## PuH2Cl6 (space group C2/c)
r2SCAN+rVV10 results
6d-projected electron count per Pu site in the occupied bands: 2.2
5f-projected electron count per Pu site in the occupied bands: 4.9
occupied Pu 5f band centre relative to the VBM: -1.15 eV
1s-projected electron count per H site in the occupied bands: 0.4
occupied H 1s band centre relative to the VBM: -4.84 eV
3p-projected electron count per Cl site in the occupied bands: 5.3

## Ca2AgIn5 (space group I4/mmm)
DFT-r2SCAN results
4d-projected electron count per Ag site in the occupied bands: 9.8
occupied Ag 4d band center relative to the Fermi level: -4.72 eV
5s-projected electron count per In site in the occupied bands: 1.3
occupied In 5s band center relative to the Fermi level: -5.12 eV
5p-projected electron count per In site in the occupied bands: 2.3
occupied In 5p band center relative to the Fermi level: -2.57 eV